Simulation summary

With HSE06 hybrid DFT, we obtain for V_O near the interface of SiO2 and Si3N4, with SiO2 on top (4.1 Å into the amorphous SiO2 from interface 2, at a site bonded to 2 Si) (remark: one site in one model; includes a wider rearrangement of the stack; not converged with the cell's size; this method missed its lab check) a (-1/-2) charge transition level above the VBM of amorphous Si3N4 of 2.18 eV, a thermodynamic transition level (-1/-2), energy below the conduction band minimum of amorphous Si3N4 of 2.26 eV, a (-1/-2) charge transition level above the VBM of amorphous SiO2 of 4.54 eV and a thermodynamic transition level (-1/-2), energy below the conduction band minimum of amorphous SiO2 of 2.94 eV.